Ba3AlP3 [Cmce], at 600 K; r2SCAN+rVV10; 50% thermal conductivity accumulation frequency at 100 nm grain size 35 1/cm; 90% thermal conductivity accumulation frequency at 100 nm grain size 86 1/cm
Cs3Fe2F9 [P6_3/mmc], at 300 K; r2SCAN+U; 50% thermal conductivity accumulation frequency at 100 nm grain size 40 1/cm; 90% thermal conductivity accumulation frequency at 100 nm grain size 243 1/cm
MgZn2S3 [Cmc21], at 300 K; r2SCAN; 50% thermal conductivity accumulation frequency at 100 nm grain size 67 1/cm; 90% thermal conductivity accumulation frequency at 100 nm grain size 143 1/cm
NiScGaO4 [Imma], at 300 K; r2SCAN+U; 50% thermal conductivity accumulation frequency at 100 nm grain size 114 1/cm; 90% thermal conductivity accumulation frequency at 100 nm grain size 286 1/cm
scheelite-type YVO4 [I41/a], at 600 K; r2SCAN; 50% thermal conductivity accumulation frequency at 100 nm grain size 101 1/cm; 90% thermal conductivity accumulation frequency at 100 nm grain size 325 1/cm
SmSF [P4/nmm], at 300 K; r2SCAN; 50% thermal conductivity accumulation frequency at 100 nm grain size 82 1/cm; 90% thermal conductivity accumulation frequency at 100 nm grain size 233 1/cm
La2N2Se [C2/c], at 300 K; r2SCAN; 50% thermal conductivity accumulation frequency at 100 nm grain size 69 1/cm; 90% thermal conductivity accumulation frequency at 100 nm grain size 240 1/cm
sigma-Nb2Al, at 600 K; r2SCAN; 50% thermal conductivity accumulation frequency at 100 nm grain size 90 1/cm; 90% thermal conductivity accumulation frequency at 100 nm grain size 155 1/cm
CaMnRuO6 [P312], at 600 K; r2SCAN+U; 50% thermal conductivity accumulation frequency at 100 nm grain size 84 1/cm; 90% thermal conductivity accumulation frequency at 100 nm grain size 226 1/cm
ZnNiAlO4 [C2/c], at 600 K; r2SCAN+U; 50% thermal conductivity accumulation frequency at 100 nm grain size 111 1/cm; 90% thermal conductivity accumulation frequency at 100 nm grain size 312 1/cm
KBaB5O9 [P2_1/c], at 600 K; r2SCAN; 50% thermal conductivity accumulation frequency at 100 nm grain size 68 1/cm; 90% thermal conductivity accumulation frequency at 100 nm grain size 685 1/cm
MgIn2S4 [I-42m], at 600 K; r2SCAN+rVV10; 50% thermal conductivity accumulation frequency at 100 nm grain size 51 1/cm; 90% thermal conductivity accumulation frequency at 100 nm grain size 84 1/cm